Simulation summary

SnKAsCl2 (P-6m2) / DFT (r2SCAN) (remark: doubtful: it includes the strain energy of another functional's geometry) / E_f: -0.96 eV/atom